First-principles data

According to MS0, a (110)-oriented surface of Cs2SeCl6 in Fm-3m (d_slab = 14.5 Å) (remark: doubtful: it includes the strain energy of another functional's geometry) has a surface energy γ of 0.11 J/m^2.
At the r²SCAN level, Pt12Sn3Pb intermetallic in Im-3m shows a mass per unit volume of 18.19 g/cm³, an average nearest-neighbor distance of 2.836 angstrom, a cell length a of 8.094 angstrom, a mean bond length at the Sn site for 12-fold coordination of 2.852 angstrom and a mean bond length at the Pb site for 12-fold coordination of 2.891 angstrom.
According to r²SCAN, a neutral Ag vacancy (site 2 of 5) in Ag5In3 in P3m1 (32-atom cell) has an average outward movement of the atoms coordinating the defect site of -0.042 angstrom and a max. displacement of host atoms of 0.104 angstrom.
According to HSE06, Hf2VZn intermetallic in P4/mmm (remark: doubtful: it includes the strain energy of another functional's geometry) has a ΔH_f of 0.00 eV/atom.
According to r²SCAN, Ba replacing Rb in rubidium nickel fluoride Rb2NiF5 in P4/mmm (1 out of 8) (remark: doubtful) has a substitution energy of -4.09 eV.
According to PBEsol, CaCo2BP in I4mm has a cell length a of 3.593 angstrom, a cell length c of 10.04 angstrom, a mass per unit volume of 5.116 g/cm³, an average nearest-neighbor distance of 2.212 angstrom and a minimum nearest-neighbour distance of 1.995 angstrom.
According to r2SCAN+SOC, S replacing P (site 1 of 3) in Ta5NbAs3P3 in P3m1 (1 out of 9) has a near-Fermi-level density of states (DOS, window half-width ≈ 0.4 eV) of 0.177 states/eV per atom.
At the r²SCAN level, neutral antisite Ga on the P sublattice (site 1 of 6) in indium gallium aluminum phosphide InGa3Al2P6 in Pmm2 (vs. pure elements, 24 atoms/cell) shows a formation energy of 2.88 eV.
At the HSE06 level, a (100)-oriented surface of In3Al2AsSb4 in I-4m2 (d_slab = 4.5 Å) shows a conduction band minimum below the vacuum level of 3.89 eV.
According to r²SCAN, the lithium iron lead oxide LiFePb2O6 in R3 has a cell length a of 5.358 angstrom and a cell length c of 13.80 angstrom.
According to r²SCAN, the neutral Cu vacancy in LaCu2Ga3 intermetallic in P6/mmm (calculated in a cell of 36 atoms) has an average outward movement of the atoms coordinating the defect site of -0.042 angstrom and a max. displacement of host atoms of 0.065 angstrom.
At the HISS level, a (100)-oriented surface of SrAu3Sn2 intermetallic in C2/m (d_slab = 8.3 Å) (remark: doubtful: it includes the strain energy of another functional's geometry) shows a surface energy γ of 0.57 J/m^2.
At the r²SCAN level, V6PdAl in Pm-3 shows a near-Fermi-level density of states (DOS, window half-width ≈ 0.4 eV) of 1.263 states/eV per atom.
At the PBEsol level, Sn substituting for Mg (next to 4 Mg and 12 Zn) in Mg3TiZn8 in P3m1 (1 in 9) shows a substitution energy of 0.49 eV.
According to r2SCAN-L, Cu replacing Au (next to 11 Au and 1 Ir) in IrAu8 intermetallic in I4/mmm (12.5% Cu doping) has a near-Fermi-level density of states (DOS, window half-width ≈ 0.4 eV) of 0.531 states/eV per atom.
According to PBEsol, a (100)-oriented surface of indium gallium aluminum phosphide InGaAl2P4 in I-42m (d_slab = 5.6 Å) has an IP of 5.34 eV.
According to r2SCAN+D3(BJ), the (11-20) surface of FrRuF6 in R-3m (12.2 Å film) has a surface energy γ of 0.14 J/m^2.
At the r²SCAN level, Zn replacing Ga in V2Ni9Ga intermetallic in P4/mmm (1 out of 4) (remark: doubtful) shows a M_tot per cell of 2.505 Bohr magnetons.
At the r²SCAN level, the scandium silver selenide ScAgSe2 in P-3m1 shows a volume per atom of 21.8 A^3/atom.
At the PBEsol level, P replacing C (site 1 of 6) in titanium hafnium niobium carbide TiHf4NbC6 in P3m1 (1 out of 24) (remark: doubtful) shows a near-Fermi-level density of states (DOS, window half-width ≈ 0.4 eV) of 0.211 states/eV per atom.
At the optB88-vdW level, Pb replacing In (4-fold site) in Ni3In7 intermetallic in Im-3m (1 out of 28) (remark: doubtful: it includes the strain energy of another functional's geometry) shows a substitution energy of 0.35 eV.
According to optB88-vdW, Cd replacing Mg (next to 1 Mg, 9 Ni, 3 Rh and 3 Y) in Mg3YRhNi7 intermetallic in Cm (1 out of 9) has a near-Fermi-level density of states (DOS, window half-width ≈ 0.4 eV) of 0.937 states/eV per atom.
At the r2SCAN+D3(BJ) level, TaW3S7Te in P1 (remark: doubtful) shows a near-Fermi-level density of states (DOS, window half-width ≈ 0.4 eV) of 0.254 states/eV per atom.
According to HSE06, Cr2Ga2SeS5 in Cm has a calculated E_g of 1.81 eV.